Simulation summary

H in an interstitial position paired with a N-for-O substitution (H_i–N_O) in polar orthorhombic hafnium oxide [Pca21] (charge-state-specific ground-state geometry) was studied in r2SCAN (remark: not checked against measurements), where its (0/2+) transition level above the valence band equals 0.68 eV, its pressure coefficient of the energy separation from the VBM up to the (+2/0) level equals -13 meV/GPa and its ∂(E_CBM − ε(+2/0))/∂P equals 25 meV/GPa.
Cl in an interstitial position paired with Sb at a substitutional site (Cl_i–Sb_Si) in diamond cubic silicon [Fd-3m] (M_tot = 1 μ_B at q = +1, M_tot = 0 μ_B at q = 0, metastable state at q = 0) was studied in r2SCAN (remark: one charge is never the lowest (negative U); the pair isn't bound at some charges; this method missed its lab check), where its (0/1+) donor level above the valence band equals 0.55 eV and its (0/1+) donor level below the conduction band equals 0.22 eV.
A N-for-O substitution (N_O) in ferroelectric orthorhombic zirconia (substitutional site 4a, first coordination shell 3 × Zr and 1 × O, average site-to-neighbour distance 2.23 Å) was studied in HSE06 (remark: a charge may not be stable; the host's gap may be too narrow; not checked against measurements), where its (1-/0) acceptor level above the valence band equals 2.17 eV and its (1-/0) acceptor level below the conduction band equals 3.36 eV.
An Y-for-Mo substitution (Y_Mo) in 2H-molybdenum disulfide was studied in r2SCAN+rVV10 with HSE06 band edges (remark: less sure for a partly filled d or f shell; the carriers may be the host's own; this method missed its lab check), where its (1-/0) acceptor level above the valence band equals 0.17 eV, its (1-/0) acceptor level below the conduction band equals 1.31 eV, its (2-/1-) double acceptor level above the valence band equals 0.92 eV and its (2-/1-) double acceptor level below the conduction band equals 0.55 eV.
Within HSE06, H in an interstitial position paired with an O vacancy (H_i–V_O) in HZO [Pc] (ordered alloy, lowest-energy configuration for each charge state) (remark: its two charges lie on unlike sites or axes; not checked against measurements) is found to have a (2-/1-) double acceptor level above the valence band of 5.20 eV, a pressure coefficient of the energy separation from the VBM up to the (-1/-2) level of 10 meV/GPa and a ∂(E_CBM − ε(-1/-2))/∂P of 1 meV/GPa.
A Be-for-Si substitution (Be_Si) in alpha-silicon nitride (6c Wyckoff site, 4 N neighbors, mean distance 1.73 Å) was studied in r2SCAN with HSE06 band edges (remark: the host's gap may be too narrow), where its (1-/0) acceptor level above the valence band equals 0.99 eV, its (1-/0) acceptor level below the conduction band equals 5.14 eV, its (2-/1-) double acceptor level above the valence band equals 1.86 eV and its (2-/1-) double acceptor level below the conduction band equals 4.27 eV.
Within DD-RSH-CAM, Mo in an interstitial position (Mo_i) in 4H-silicon carbide (remark: a lower state may be missing; less sure for a partly filled d or f shell; this method missed its lab check) is found to have a (2+/3+) triple donor level above the valence band of 0.48 eV, a (2+/3+) triple donor level below the conduction band of 2.86 eV, a (1+/2+) double donor level above the valence band of 1.01 eV, a (1+/2+) double donor level below the conduction band of 2.33 eV, a (0/1+) donor level above the valence band of 2.03 eV and a (0/1+) donor level below the conduction band of 1.31 eV.
Within HSE06, Li adsorbed on free-standing single-layer 2H-WS2 (remark: a shallow level, mostly set by the cell's size; depends on the cell's size; such values missed their lab check) is found to have a (0/1+) donor level above the valence band of 1.87 eV, a (0/1+) donor level below the conduction band of 0.49 eV and a vacuum-referenced (+1/0) charge transition level of -4.24 eV.
Within HSE06, As on Si's site next to a vacancy of O in α-quartz SiO2 [P3221] (net spin 1 μB at charge +2 and 0 μB at charge +1, in a metastable form at charge +1) (remark: it has rearranged away from the named sites; an unsure charge correction) is found to have a (1+/2+) double donor level above the valence band of 1.04 eV and a (1+/2+) double donor level below the conduction band of 6.78 eV.
Within rev-vdW-DF2, the intralayer interstitial S_i in unsupported monolayer GaS (remark: the same atoms are lower as another defect; such values missed their lab check) is found to have a (2-/1-) double acceptor level above the valence band of 3.11 eV, a (2-/1-) double acceptor level below the conduction band of -0.69 eV and a vacuum-referenced (-1/-2) charge transition level of -3.33 eV.
Interstitial Si in ferroelectric LiNbO3 [R3c] was studied in r2SCAN with HSE06 band edges (remark: a lower state may be missing; the guest may have taken a host atom's site; the host's gap is unsure), where its (2+/4+) transition level above the valence band equals 4.17 eV and its (2+/4+) transition level below the conduction band equals 0.86 eV.
Ru in an interstitial position (Ru_i) in 2H-tungsten diselenide was studied in r2SCAN+rVV10 with HSE06 band edges (remark: a lower state may be missing; less sure for a partly filled d or f shell), where its (0/1+) donor level above the valence band equals 0.54 eV, its (0/1+) donor level below the conduction band equals 0.97 eV, its (1-/0) acceptor level above the valence band equals 0.92 eV and its (1-/0) acceptor level below the conduction band equals 0.58 eV.